Simulation summary

| Formula | Case | Method | Length of the new Al-O bond in the product [Å] |
|---|---|---|---|
| α-cristobalite SiO₂(101) terminated by 4.9 non-geminal single silanol groups per nm² | reaction O-AlEt2* + OH → O-AlEt(OH)* + Et (ligand's substitution by a radical; following O-H* + AlEt3 → O-AlEt2* + C2H6; the grafted Al is bonded to one O and one OH of the surface), 1.63 nm² slab cell | r2SCAN+rVV10 | 1.76 |